{"formula": "Cr₄Ru", "sg": "I4/m, tetragonal", "xc": "HSE", "remark": "without LO-TO splitting", "ω_max(Γ) [cm^-1]": 338}
{"formula": "CaLaIr", "sg": "P3m1, trigonal", "xc": "HSE", "frequency of the lowest Γ-point optical mode (negative values denote imaginary frequencies) [cm^-1]": 87.39}
{"formula": "Ba₂ZnCu", "sg": "P4/mmm, tetragonal", "case": "at the lattice parameters of Ba₂AuCu", "xc": "HSE", "density of states within about 0.2 eV of the Fermi energy [states/eV per atom]": 0.919}
{"formula": "Fe₂CoNi₃", "sg": "P2/m, monoclinic", "xc": "LDA", "ΔHf [eV per atom]": -0.03}
{"formula": "LaNiSi₂", "sg": "R3̄m, rhombohedral", "xc": "LDA (VWN)", "density of states within about 0.2 eV of the Fermi energy [states/eV per atom]": 0.412, "mean Fermi speed [10⁵ m/s]": 5.261}
{"formula": "LiTaN2", "sg": "R-3m", "xc": "GGA-PBEsol", "remark": "doubtful", "direction-averaged hole mass mh (harmonic mean) [m₀]": 0.777}
{"formula": "Cs2SrMnBr6", "sg": "Fm-3m", "xc": "MS0", "direction-averaged hole mass mh (harmonic mean) [m₀]": 1.053, "maximum spin magnetic moment on a single atom [Bohr magnetons]": 4.555}
{"formula": "CaLa₂PtAl₃Ge₂", "sg": "Amm2, orthorhombic", "xc": "rev-vdW-DF2", "density of states within about 0.2 eV of the Fermi energy [states/eV per atom]": 0.443}
{"formula": "Pb₂SrS₃", "sg": "P3̄m1, trigonal", "xc": "GLLB-SC", "direction-averaged hole mass mh (harmonic mean) [m₀]": 0.355}
{"formula": "YAu₂Si₂", "sg": "I4/mmm, tetragonal", "xc": "GGA-PBEsol", "V/N [Å³/atom]": 18.0}
{"formula": "CaYAuAg", "sg": "F4̄3m, cubic", "xc": "HSE", "remark": "without LO-TO splitting", "ω_max(Γ) [cm^-1]": 198}
{"formula": "AgHS", "sg": "Aem2, orthorhombic", "case": "biaxially strained by +1.5% in the (100) plane", "xc": "LDA", "remark": "doubtful: it relaxed to a cell whose proportions differ from the given one's by over 8%; without LO-TO splitting", "ω_max(Γ) [cm^-1]": 2114}
{"formula": "WIr₂Cu", "sg": "I4/mmm, tetragonal", "xc": "BEEF-vdW", "ΔHf [eV per atom]": -0.15}
{"formula": "Si₂Al₃", "sg": "R3̄m, rhombohedral", "case": "at the lattice parameters of Ga₂Al₃", "xc": "r2SCAN-L", "density of states within about 0.2 eV of the Fermi energy [states/eV per atom]": 0.414}
{"formula": "FeNbF6", "sg": "Fm-3m", "case": "+0.5% biaxial strain in the (001) plane", "xc": "PET-OMat-S (machine-learned potential)", "energy relative to the unstrained structure [meV per atom]": 0.444, "mean biaxial stress (tension positive) [GPa]": 0.838}
{"formula": "BaMgGe", "sg": "F4̄3m, cubic", "xc": "SOGGA", "remark": "doubtful: it includes the strain energy of another functional's geometry", "excess enthalpy over a mechanical mixture of Fm3̄m Mg₂Ge and Fm3̄m Ba₂Ge [meV per atom]": -0.015}
{"formula": "KTiF2Cl2", "sg": "P4/mmm", "xc": "r²SCAN", "magnetization M [μ_B/atom]": 0.17}
{"formula": "BeZnTe₂", "sg": "P3m1, trigonal", "xc": "GGA-PBEsol", "static dielectric constant ε0": 9.7}
{"formula": "ordered Mg₀.₈₇₅Cd₀.₁₂₅O", "sg": "Cmmm, orthorhombic", "xc": "HSE06+BSE", "refractive index at λ = 589 nm from the Bethe–Salpeter equation": 1.882}
{"formula": "CoB", "sg": "Pnma", "xc": "HSE", "remark": "without LO-TO splitting", "ω_max(Γ) [cm^-1]": 729}
{"formula": "Hf₃TiCN₃", "sg": "Pm3̄m, cubic", "xc": "PET-OMAD-S (machine-learned potential)", "V/N [Å³/atom]": 11.2}
{"formula": "SrCuSn₂Si", "sg": "I4mm, tetragonal", "xc": "HSE12s", "theoretical band-gap energy [eV]": 0.00}
{"formula": "ZnSnSeO6", "sg": "P312", "case": "on the lattice of CdSnSeO6", "xc": "r²SCAN", "frequency of the lowest Γ-point optical mode (negative values denote imaginary frequencies) [cm^-1]": -50.34, "average high-frequency dielectric constant": 4.258}
{"formula": "SrBi₂O₄", "sg": "C2/m, monoclinic", "case": "uniaxially strained by -1% along [001]", "xc": "r2SCAN+D3(BJ)", "V/N [Å³/atom]": 17.8}
{"formula": "WPtRh", "sg": "I4mm, tetragonal", "xc": "r2SCAN+rVV10", "density of states within about 0.2 eV of the Fermi energy [states/eV per atom]": 0.689, "mean Fermi speed [10⁵ m/s]": 5.403, "isotropically averaged Drude plasma energy [eV]": 6.670, "bare in-plane plasma frequency ωp,ab [eV]": 7.757, "bulk resistivity × MFP, directional mean [10⁻¹⁶ Ω m²]": 7.065, "basal-plane ρλ [10⁻¹⁶ Ω m²]": 5.375}
{"formula": "CuAgCdSnS₂Te₂", "sg": "C2, monoclinic", "xc": "rev-vdW-DF2", "remark": "without LO-TO splitting", "ω_max(Γ) [cm^-1]": 270}
{"formula": "PdAuZn", "sg": "Cm, monoclinic", "case": "biaxially strained by -1.5% in the (001) plane", "xc": "PET-OMat-S (machine-learned potential)", "frequency of the lowest Γ-point optical mode (negative values denote imaginary frequencies) [cm^-1]": 68.84}
{"formula": "Sc₂Te", "sg": "I4/mmm, tetragonal", "case": "biaxially strained by -1.5% in the (001) plane", "xc": "r²SCAN", "frequency of the lowest Γ-point optical mode (negative values denote imaginary frequencies) [cm^-1]": 90.97}
{"formula": "LiMgTlO₃", "sg": "Imm2, orthorhombic", "xc": "GGA-PBEsol", "static dielectric constant ε0": 18.7}
{"formula": "Sr₃Sc₂Au₂O₅Se₂", "sg": "I4/mmm, tetragonal", "xc": "MACE-MPA-0 (machine-learned potential)", "elastic stiffness constant C44 [GPa]": 23.26, "Hill-averaged Poisson ratio": 0.329, "longitudinal wave velocity of the polycrystalline aggregate [km/s]": 4.414, "transverse elastic wave velocity in the polycrystal [km/s]": 2.228, "Debye temperature from elastic constants [K]": 288.3}
{"formula": "Sc₂PSe", "sg": "P4/mmm, tetragonal", "xc": "GGA-PBEsol", "V/N [Å³/atom]": 18.8}
{"formula": "ordered ScSb₀.₂P₀.₈", "sg": "Immm, orthorhombic", "xc": "PET-OMAD-S (machine-learned potential)", "V/N [Å³/atom]": 19.3}